Au$_{2}$InTi$_{3}$ (No. 123), pressurized to 16 GPa
functional: HSE
remark: doubtful
atomic volume: 16.0 Å³ per atom

ClEuH (No. 129), uniaxial strain ∥ [110]: +0.5%
functional: HSE
largest on-site spin moment: 6.816 μ_B